Simulation summary

- (0001) surface of β-Si$_{3}$N$_{4}$ covered by 6.0 NH$_{2}$ and 6.0 NH per nm², reaction N-H* + CoCp2 → N-Co(C5H5)* + CpH (first ligand exchange), 1.50 nm² cell: r2SCAN+rVV10 (remark: its electronic state is in doubt) length of the newly formed Co-N bond in the product 1.84 Å